First-principles data

| compound | symmetry | method | result |
|---|---|---|---|
| face-centered cubic Pb | - | r2SCAN+rVV10, with independent particles | thin-film extinction coefficient (k) at λ = 193 nm 1.75; film RI at 193 nm 0.18; thickness giving an optical density (OD) of 3 at a wavelength of 193 nm 70 nm |
| Mn5ZnGa4 | P4/mmm | r2SCAN, with independent particles | thin-film extinction coefficient (k) at λ = 193 nm 2.55; film RI at 193 nm 1.62 |
| Ga4ZnCu5 | P4/mmm | r2SCAN, with independent particles | thin-film extinction coefficient (k) at λ = 193 nm 2.25; film RI at 193 nm 0.98 |
| IrZnSr2O6 | I4/m | r2SCAN with the gap of HSE06, with independent particles | thin-film extinction coefficient (k) at λ = 193 nm 1.07; film RI at 193 nm 2.36; thickness giving an optical density (OD) of 3 at a wavelength of 193 nm 96 nm |
| PtMo5Nb6 | Immm | r2SCAN, with independent particles | thin-film extinction coefficient (k) at λ = 193 nm 2.99; film RI at 193 nm 1.06; thickness giving an optical density (OD) of 3 at a wavelength of 193 nm 37 nm |
| spinel Ni2GeO4 | - | r2SCAN+U with the gap of HSE06, with independent particles | thin-film extinction coefficient (k) at λ = 193 nm 0.73; film RI at 193 nm 2.07 |
| Gd2Zr2O7 | Fd-3m | r2SCAN with the gap of HSE06, with independent particles | thin-film extinction coefficient (k) at λ = 193 nm 0.40; film RI at 193 nm 2.84 |
| ZrSc3O | Cm | r2SCAN, with independent particles | thin-film extinction coefficient (k) at λ = 193 nm 1.30; film RI at 193 nm 1.38 |
| Ru4Ca3Sr3O14 | P1 | r2SCAN, with independent particles | thin-film extinction coefficient (k) at λ = 193 nm 1.17; film RI at 193 nm 2.05; thickness giving an optical density (OD) of 3 at a wavelength of 193 nm 90 nm |
| LaCu2In2 | C2/m | r2SCAN+rVV10, with independent particles | thin-film extinction coefficient (k) at λ = 193 nm 1.97; film RI at 193 nm 0.99 |
| V3Mn2O8 | P4332 | r2SCAN+U with the gap of HSE06, with independent particles | thin-film extinction coefficient (k) at λ = 193 nm 1.08; film RI at 193 nm 2.10 |
| zinc-blende GaSb | F-43m | r2SCAN with the gap of HSE06, with independent particles | thin-film extinction coefficient (k) at λ = 193 nm 2.56; film RI at 193 nm 0.94 |
| Mn2ZnSe4 | Fd-3m | r2SCAN, with independent particles | thin-film extinction coefficient (k) at λ = 193 nm 1.50; film RI at 193 nm 1.79 |
| AuNb2Ta | Cmmm | r2SCAN, with independent particles | thin-film extinction coefficient (k) at λ = 193 nm 2.67; film RI at 193 nm 1.28; thickness giving an optical density (OD) of 3 at a wavelength of 193 nm 41 nm |
| V4Co3CaO12 | Im-3 | r2SCAN, with independent particles | thin-film extinction coefficient (k) at λ = 193 nm 1.22; film RI at 193 nm 1.90 |
| Ti7Al2O15 | C2/m | r2SCAN, with independent particles | thin-film extinction coefficient (k) at λ = 193 nm 0.83; film RI at 193 nm 2.06; thickness giving an optical density (OD) of 3 at a wavelength of 193 nm 126 nm |
| SmSrBaSbO6 | F-43m | r2SCAN with the gap of HSE06, with independent particles | thin-film extinction coefficient (k) at λ = 193 nm 0.10; film RI at 193 nm 2.58 |
| LaCu2Sb2 | Cmcm | r2SCAN, with independent particles | thin-film extinction coefficient (k) at λ = 193 nm 2.11; film RI at 193 nm 1.33; thickness giving an optical density (OD) of 3 at a wavelength of 193 nm 52 nm |
| Sr4Tl2N | I41/amd | r2SCAN, with independent particles | thin-film extinction coefficient (k) at λ = 193 nm 1.23; film RI at 193 nm 0.82 |
| LiLa2MoO6 | P21/c | r2SCAN+U with the gap of HSE06, with independent particles | thin-film extinction coefficient (k) at λ = 193 nm 0.88; film RI at 193 nm 2.39 |
| SbTeSe4 | P2/m | r2SCAN+rVV10, with independent particles | thin-film extinction coefficient (k) at λ = 193 nm 2.03; film RI at 193 nm 0.70 |
| PrBa2SbO6 | R-3 | r2SCAN with the gap of HSE06, with independent particles | thin-film extinction coefficient (k) at λ = 193 nm 0.10; film RI at 193 nm 2.74 |
| GaFe4Mn | P-1 | r2SCAN, with independent particles | thin-film extinction coefficient (k) at λ = 193 nm 1.59; film RI at 193 nm 1.60 |
| alpha-VO(SO4) | P4/n | r2SCAN+U with the gap of HSE06, with independent particles | thin-film extinction coefficient (k) at λ = 193 nm 0.25; film RI at 193 nm 2.46 |